CsRbTl2Bi4O8 (space group C2) | DFT-PBEsol | CBM effective mass: 0.70 mₑ
SnBiSbTe$_4$ (space group R3m, No. 160), ultrathin sheet, N = 2 layers | rVV10 | CBM effective mass: 0.10 mₑ